According to DFT (PBEsol), a Cr monomer on Pd(100) has a dTS(ad–Pd), shortest, lowest-barrier hop of 2.34 Å, a vertical distance above the clean surface's outermost atom at the saddle of the minimum-barrier hop of 1.73 Å, a Bader charge at the saddle point for the most favorable hop of 0.71 e and a magnitude of the adatom's Hirshfeld spin moment at the transition state of the lowest-barrier hop of 3.91 μB.